| formula | system | functional | remark | E_seg^FS (interstitial site in bulk Cu → most stable site on either fracture surface, negative = bound) [eV] |
|---|---|---|---|---|
| N at the Σ19 (331)[1-10] symmetric tilt grain boundary in fcc Cu | one solute atom per 1.11 nm² | r2SCAN | not checked against measurements | -1.10 |